First-principles data

tungstenite (WS2) (P6_3/mmc, no. 194), nanosheet, 3 layers
functional: rev-vdW-DF2
mean distance to the nearest neighbour: 2.417 Å
height between the outermost atoms: 15.61 Å
mean spacing of the layers: 6.228 Å

MgZn3Te4 (I-42m), neutral Zn interstitial, 32-atom cell, from the pure elements
functional: PBE+D3
remark: doubtful: it includes the strain energy of another functional's geometry
defect formation energy: 2.15 eV

α-B, neutral monovacancy (6-fold site), 48-atom cell, from the pure elements
functional: SevenNet-l3i5+D3(BJ) (machine-learned potential)
defect formation energy: 2.71 eV

monoclinic GeSi9C2 (Pm, no. 6), neutral Si-on-C antisite (site 1 of 2), 24-atom cell
functional: PBEsol
density of states within about 0.4 eV of the Fermi level: 0.111 states/eV per atom